A surface Co atom (bonded to 9 Co, and to Br of the adsorbate; 0.1 Å above the adsorbate-free surface's top heavy atom; one of 6 alike) beside reacted Br2 (split into 2 × Br (on Co)) on bare Co(0001) (coverage 1.19 per nm²) was studied in PBEsol ΔSCF on r2SCAN+rVV10 geometries (remark: other products may be lower; about the mean of a spin-split line), where its cobalt 2p3/2 core-electron binding energy shift (ΔCEBE) from the same level in the substrate equals -0.21 eV.